Simulation summary

Compound; Symmetry; Method; Volumetric heat capacity at 298 K (PBEsol, harmonic approximation) [MJ/(m³·K)]
orthorhombic gadolinium neptunium oxide Gd₂NpO₆; Immm; derived from our DFT code (r²SCAN) and from harmonic phonons (PBEsol); 2.62
Li2GeWO6; R3; derived from our DFT code (r²SCAN) and from harmonic phonons (PBEsol); 3.24
tetragonal barium samarium copper oxide BaSmCu₂O₅; P4/mmm; derived from VASP (r²SCAN) and from harmonic phonons (PBEsol); 2.78
Co2CrO6; C2/m; derived from our DFT code (r²SCAN) and from harmonic phonons (PBEsol); 3.11
rhombohedral Li₂FeIO₆; R3̄; derived from our DFT code (r²SCAN+U) and from harmonic phonons (PBEsol); 3.19
tetragonal LiSmSiO₄; I4̄; derived from VASP (r²SCAN) and from harmonic phonons (PBEsol); 2.48
orthorhombic terbium iron nitride Tb₃Fe₂N₅; Immm; derived from VASP (r²SCAN) and from harmonic phonons (PBEsol); 2.63
hexagonal lithium tantalum boride LiTaB₄; P6/mmm; derived from VASP (r²SCAN) and from harmonic phonons (PBEsol); 2.79
trigonal magnesium fluoride MgF₂; P3̄1m; derived from our DFT code (r²SCAN) and from harmonic phonons (PBEsol); 3.17
trigonal sodium calcium yttrium fluoride NaCaYF₆; P3; derived from our DFT code (r²SCAN) and from harmonic phonons (PBEsol); 2.99
tetragonal barium holmium copper oxide BaHoCu₂O₅; P4/mmm; derived from VASP (r²SCAN) and from harmonic phonons (PBEsol); 2.86
tetragonal lithium nickel oxide LiNi₃O₄; I4/mmm; derived from our DFT code (r²SCAN) and from harmonic phonons (PBEsol); 3.95
rhombohedral sodium lithium fluoride NaLi₃F₄; R3̄m; derived from our DFT code (r²SCAN) and from harmonic phonons (PBEsol); 3.92
orthorhombic CrV₄CN₄; Amm2; derived from our DFT code (r²SCAN) and from harmonic phonons (PBEsol); 3.16
tetragonal lithium nickel phosphide LiNi₂P₂; I4/mmm; derived from our DFT code (r²SCAN) and from harmonic phonons (PBEsol); 2.84
Li2NiCoO4; P2/m; derived from our DFT code (r²SCAN+U) and from harmonic phonons (PBEsol); 3.82